gas-phase reaction AlCl3(NHMe2) → AlCl3 + HNMe2 by ωB97M(2)//PBE0-D3(BJ) (remark: this method missed its lab check) -> bond strength as the dissociation enthalpy at T = 298 K 183.2 kJ mol⁻¹
gas-phase reaction In(OH)3 → In(OH)2 + OH by r2SCAN-D4//PBE0-D3(BJ) (remark: not checked against measurements) -> bond strength as the dissociation enthalpy at T = 298 K 326.3 kJ mol⁻¹